DFT-LDA run on TiSiC2 (P3m1) (remark: doubtful: it includes the strain energy of another functional's geometry) finished: formation energy = -0.09 eV/atom
DFT (r2SCAN) run on (001) Y2RhAl4Ge2 surface (I4/mmm, no. 139), slab thickness = 9.8 Å (remark: doubtful) finished: work function = 2.55 eV
hybrid DFT (HSE06) run on (010) SrAu2SnS4 surface (I222, no. 23), slab thickness = 7.6 Å finished: electron affinity = 3.85 eV
optPBE-vdW run on (0001) Ba3MnN3 surface (P63/m, no. 176), slab thickness = 10.9 Å finished: work function = 2.64 eV
AM05 run on alpha-tungsten trioxide (P4/nmm, no. 129), tungsten-site lithium, substitution level 1/8 (remark: doubtful: the moment doesn't fit the electron count, so bands are partly filled on this k-mesh) finished: net spin moment of the cell = 1.986 μB, largest spin moment on one atom = 1.218 μB
DFT-LDA run on Sc2S3 (Fddd), (100) surface, 3.7 Å film finished: calculated smallest direct gap = 1.755 eV; vs measured: bulk Sc2S3 (Fddd): band gap = 2.8 eV
RPA@r2SCAN run on NbAg (Pm-3m, no. 221) finished: energy of mixing from Nb and Ag in the Im-3m structure = 490.7 meV/atom
DFT (PBEsol) run on CaLaBi6 (P4/mmm, no. 123), neutral missing bismuth atom (next to 8 Bi, 2 Ca and 2 La), 32 atoms per supercell, pure elements as reference (remark: doubtful) finished: formation energy = 0.63 eV
HSEsol run on (110) Ta3Mo4Cr surface (P4/mmm, no. 123), slab thickness = 8.9 Å (remark: doubtful: it includes the strain energy of another functional's geometry) finished: surface energy = 3.17 J/m2
MACE-MPA-0 (machine-learned potential) run on Ge6STe5 (Pm, no. 6), neutral missing tellurium atom (site 4 of 5), 24 atoms per supercell, pure elements as reference finished: formation energy = 1.67 eV
DFT-LDA run on (001) cadmium selenide surface (P42/mnm, no. 136), slab thickness = 4.3 Å finished: electron affinity = 3.63 eV; vs measured: CdSe (P63mc): electron affinity = 4.95 eV (approximate value)
DFT-LDA run on SrAu5Ga (I-4m2, no. 119) (remark: doubtful: it includes the strain energy of another functional's geometry) finished: formation energy = -0.41 eV/atom
DFT (PBEsol) run on Ca2VO3 (Immm, no. 71), neutral vanadium on the calcium site, 36-atom simulation cell finished: net spin moment of the cell = 3 μB, largest spin moment on one atom = 2.144 μB
hybrid DFT (HSE06) run on orthorhombic MgSiN2 (Pna21), Sr substituting for Mg, 1 in 8 finished: lattice constant a = 5.289 Å, lattice constant b = 6.570 Å, lattice constant c = 5.041 Å, mean distance from the doped site to its 4 nearest neighbours = 2.396 Å, change in volume per atom = 3.584 %
TPSS run on Ge4SeTe3 (Cm, no. 8), tellurium-site antimony (site 2 of 2), substitution level 1/9 finished: calculated gap between filled and empty levels = 0.000 eV
DFT (r2SCAN) run on TaMoS2Te2 (Pm, no. 6), neutral interstitial hydrogen atom, 24-atom simulation cell (remark: doubtful: the average over energy may be far from the value at the Fermi level itself, and can even change the other way) finished: density of states within about 0.4 eV of the Fermi level = 0.462 states/eV per atom